First-principles data

[optB88-vdW] W2TiSi2C5 (P3m1): atomic volume = 12 Å³/atom
[DFT (PBEsol)] W2MoCr (Fm-3m): atomic volume = 15 Å³/atom
[HSE06 hybrid DFT] Cu2HgBrCl2I (P1), +0.8% biaxial strain in the (001) plane: distance from Cl to its farthest first-shell neighbor = 2.350 angstrom, out-of-plane strain normal to (001) = -1.006 %
[PET-OMat-S (machine-learned potential)] InGaB4N6 (Cm): atomic volume = 10 Å³/atom
[HSE06 hybrid DFT] LaAs2O4Br (P4/mmm): calculated E_g = 1.0 eV
[DFT (PBEsol)] BaHgO2 (P63/mmc) (remark: without LO-TO splitting): highest-frequency Γ mode without LO–TO splitting = 701 1/cm
[r2SCAN meta-GGA] BeHg3S4 (P-43m): electron band mass = 0.11 m₀
[r2SCAN meta-GGA] RuNi2Cu (P-6m2), +0.5% biaxial strain in the (11-20) plane (remark: without LO-TO splitting): highest-frequency Γ mode without LO–TO splitting = 276 1/cm
[DFT-LDA] CdCN2 (R-3m), +3.6% shear strain between [11-20] and [1-100]: E_strained − E_unstrained = 1.605 meV per atom, tangential stress = 1.142 GPa
[MACE-MPA-0 (machine-learned potential)] Hf3ZrC (Pm-3m): lowest zone-center optical phonon frequency (negative if imaginary) = 68.65 1/cm
[HSE06 hybrid DFT] RuAgBi2O6 (R3): magnetic moment = 0.3 μB per atom
[rVV10] TiNi2B2 (I4/mmm): atomic volume = 10 Å³/atom